Computed values

formula	case	functional	remark	computed Ē(Pb p, gap) − EV [eV]	computed lower edge of the Pb p gap level relative to the VBM [eV]	computed top of the lead p in-gap level with respect to the valence-band top [eV]	occupancy of the Pb p level in the band gap [%]	Pb-atom weight of the Pb p gap level [%]
SiC (polytype 4H, P63mc) with 7.6×10²⁰ cm⁻³ of Pb impurities at 1.56% occupancy of the C sublattice	ordered array of neutral impurities on hexagonal (h) sites, 4 nearest-neighbor Si, pure host's r2SCAN lattice, local symmetry 3m, spin-orbit coupling neglected	r2SCAN	not checked against measurements; another form is close in energy, and other methods may prefer it	0.94	0.73	1.26	100	31